When C₆H₄Br₂O₂Se (space group #7) is calculated with MS0 (remark: doubtful), the electron effective mass m* is 1.22 m₀.
We ran HSE06+D3 on At2 Ca1 (space group #164) ((0001) in-plane biaxial strain of +1%) and found that its electron effective mass m* is 0.21 m₀.
When Hf2 S4 Se2 Sn1 (space group #156) (P = 2 GPa) is calculated with GLLB-SC, the electron effective mass m* is 0.48 m₀.
We ran r2SCAN on B1 Ga1 P2 (space group #115) and found that its electron effective mass m* is 0.26 m₀.
We ran r2SCAN on As1 F1 O4 Sn1 (space group #12) and found that its electron effective mass m* is 0.42 m₀.
When an isolated sheet of ordered SnSe₀.₇₅Te₀.₂₅ (in-plane ε_xx = ε_yy = +2.25%) is calculated with HSE06, the electron effective mass m* is 0.18 m₀.
When Br1 I2 (space group #5) (uniaxial [100] strain of +0.5%) is calculated with SOGGA, the electron effective mass m* is 0.71 m₀.
We ran r2SCAN on lithium oxide (Li₂O) (space group #136) and found that its electron effective mass m* is 0.58 m₀.
We ran PBEsol on lanthanum zirconium sulfide (La₂Zr₂S₇) (space group #227) and found that its electron effective mass m* is 0.35 m₀.
We ran r2SCAN on lanthanum lutetium aluminum oxide (La₂LuAlO₆) (space group #87) and found that its electron effective mass m* is 0.73 m₀.
When Rb3KCu2P2 (space group Pm) is calculated with AM05, the electron effective mass m* is 0.37 m₀.
When potassium gallium lead sulfide (KGaPbS₄) (space group #82) (at the lattice parameters of KGaSnS₄) is calculated with vdW-DF-cx, the electron effective mass m* is 0.68 m₀.
When calcium titanium tin oxide (Ca₂Ti₂SnO₈) (space group #12) ([001] axis strained by +3%, remaining dimensions unchanged) is calculated with r2SCAN+D3(BJ)-ATM (remark: doubtful), the electron effective mass m* is 2.20 m₀.
When calcium vanadium oxide (Ca₃V₂O₈) (space group #12) (uniaxial [010] strain of -1.5%) is calculated with HLE16 (remark: doubtful), the electron effective mass m* is 3.24 m₀.
We ran HSE06 on lanthanum niobium oxide (LaNbO₄) (space group #88) and found that its electron effective mass m* is 1.98 m₀.
We ran HSE06+D3 on CH₇N₇O₄ (space group #7) and found that its electron effective mass m* is 5.97 m₀.